DFT results

InGaZnO4 (amorphous), O atom (bonded to 2 In and 1 Ga; 3.88 Å from the defect) at an O vacancy (charge 0; the missing O was bonded to 3 In and 1 Ga; nearest metals In at 1.7 Å, In at 2.2 Å, Ga at 2.2 Å, In at 2.3 Å and Ga at 3.5 Å)
functional: HSE06 on r²SCAN geometries
remark: such values missed their lab check; a learned potential made the glass; it may ionize in a larger cell
¹⁷O quadrupolar coupling constant C_Q: 5.09 MHz